At the PBEsol level, an isolated Mo adatom on Al(111) whose top layer contains Mn at a fraction of 1/4 (remark: the added element's arrangement is assumed) shows a minimum adatom–Al distance at the TS of the lowest-barrier hop of 2.42 Å, an adatom height at the transition state of the easiest hop, relative to the clean surface's outermost atom of 1.69 Å, a Bader charge at the saddle point of the lowest-barrier hop of -1.43 e and an absolute value of the Hirshfeld-projected spin moment on the adatom, easiest-hop TS of 1.60 μB.